First-principles data

According to r²SCAN+rVV10, FE KNbO$_3$ (tetragonal, P4mm, (001) orientation) contacted on both sides by TiC(001) electrodes shorted together (16 cation planes thick, ending in NbO2 below and KO above, rock-salt TiC strained to fit the film, abrupt single-domain model, polarized toward the top interface) (remark: not checked against measurements; the electrode is strained by up to 8.1%; sensitive to the k-mesh; carriers spilled into the film in r2SCAN+rVV10, so barriers and fields reflect a pinned band edge, not the interface) has an out-of-plane internal field E$_{int}$ in the film (positive if parallel to the polarization) of -2.0 MV/cm.
At the r²SCAN + spin-orbit coupling level, half-Heusler CuMgSb (r2SCAN structure) shows a Sharvin conductance per unit area through the (001) plane of 0.110 ×10¹⁵ S/m², a Sharvin conductance per unit area through the (110) plane of 0.117 ×10¹⁵ S/m² and a Sharvin conductance per unit area through the (111) plane of 0.120 ×10¹⁵ S/m².
At the r²SCAN ΔSCF level, an In atom (with a share of the trapped electrons; neighbours O at 2.11, 2.17, 2.21 and 2.54 Å; nearest metal Zn at 2.73 Å; 1.75 Å from the defect) at an O vacancy holding one H (charge -1; as H on metal; the missing O was bonded to 3 In and 1 Ga; nearest metals Zn at 1.4 Å, In at 1.8 Å, In at 2.3 Å, Ga at 3.0 Å and Ga at 3.5 Å) in InGaZnO$_4$ in a low-density amorphous state at 5.53 g/cm³ (remark: not checked against measurements; a learned potential made the glass; metals trap two of the electrons, and in HSE06 such forms are almost never as stable as charge +1; includes a lasting rearrangement of the glass; without the cell's charged background, about 0.2 eV higher per unit of positive charge) shows a ΔBE(In 3d) relative to the In mean in the defect-free film of -0.18 eV.
According to rev-vdW-DF2 with HSE06 band edges, P at the N position (PN) in ordered Ga$_{0.125}$Al$_{0.875}$N in #8 (an ordered alloy, on the 2a site with 3 Al + 1 Ga neighbours at a mean 1.91 Å, with the pure elements as reservoirs) (remark: not checked against measurements) has an energy of defect formation with the Fermi level at the gap centre of 4.25 eV and a most stable charge state with the Fermi level at midgap of 0.00 e.
According to RPBE on r²SCAN+rVV10 geometries, one Al atom on free-standing monolayer 1T-PtSe2 with one Pt vacancy (remark: not checked against measurements; a trap on the path costs more to leave; from below, a trap on the path costs more to leave; leaving the opening costs more) has a through-layer migration barrier for an atom landing on the upper face, relative to its landing site of 0.23 eV and an out-of-plane diffusion barrier across the sheet from the bottom side, from the landing site of 2.12 eV.
According to DFT-HSE06, an interstitial As atom (As$_\text{i}$) in ordered Hf$_{0.5}$Zr$_{0.5}$O$_2$ in #4 (an ordered alloy) (remark: a lower state may be missing; the host's gap may be too narrow; this method missed its lab check) has an E(3+/+) - E$_{VBM}$ of 3.09 eV, an E$_{CBM}$ - E(3+/+) of 2.66 eV, an E(+/-) - E$_{VBM}$ of 3.63 eV and an E$_{CBM}$ - E(+/-) of 2.11 eV.
At the HSE06-D3(BJ)//r²SCAN+rVV10 with a ωB97M-V cluster correction level, the reaction Si-H* + Ir(acac)3 → Si-Ir(acac)2* + Hacac (ligand exchange on a hydrogen-ended surface) on Si(100)-(2×1), with one H on each dimer atom (1.18 nm² cell) (remark: not checked against measurements) shows an E$_{des}$ (product) of 1.01 eV.
According to PBE0-D3(BJ), gaseous [Pb(OMe)2]2 has a molecular dipole moment of 0.01 D, an energy of the highest occupied molecular orbital of -6.85 eV, a calculated E$_{gap}$ (HOMO-LUMO) of 5.32 eV, a ZPVE of 432.8 kJ mol⁻¹, a standard molar entropy at 298 K of 578 J/(mol K) and a harmonic frequency of the strongest IR band of 1088 cm⁻¹.
According to scalar-relativistic CCSD(T), a neutral Ca atom interacting with a neutral Zn atom in vacuum (lowest electronic state found, classical scattering by the repulsive part of the potential, by centre-of-mass energy) (remark: not checked against measurements; less sure, as one determinant describes the pair poorly) has a momentum-transfer cross section at 100 eV of 3.51 Å², a momentum-transfer cross section at 300 eV of 2.01 Å², a momentum-transfer cross section at 1000 eV of 1.04 Å² and a momentum-transfer cross section at 3000 eV of 0.519 Å².
At the r²SCAN+rVV10 level, the reaction Al* + 3 F* + 2 C2H6(g) → Al vacancy + AlF(C2H5)2(g) + 2 HF(g) at a top Al atom (originally bonded to 5 F) on AlF$_3$ in the amorphous phase (1.39 nm² cell) (remark: this method missed its lab check on which materials etch; one site of one small amorphous model) shows an overall reaction energy, normalised to the number of atoms removed of 8.40 eV.
According to DFT-PBEsol, the band of the C-H stretch of CH3 bonded to N (the 2nd highest in wavenumber of 4 such; one mode per cell) at the reacting site after the step N-H* + Hf(NEtMe)4 → N-Hf(NEtMe)3* + HNEtMe on (0001) face of beta-Si$_3$N$_4$ carrying 6.0 NH$_2$ sites and 6.0 NH sites per nm² (1.5 nm² cell) (remark: not checked against measurements; the product may have lower forms; rough, from few k-points) has an IR band intensity per simulation cell (sum over both field directions parallel to the surface) of 25 km/mol.
According to CCSD(T)//ωB97X-D3(BJ), the gas-phase ion-pair formation e⁻ + BMe(OH)2 → BMe(OH)⁺ + OH⁻ + e⁻ (remark: not checked against measurements) has an E$_{th}$ (thermochemical, 0 K) of 10.75 eV.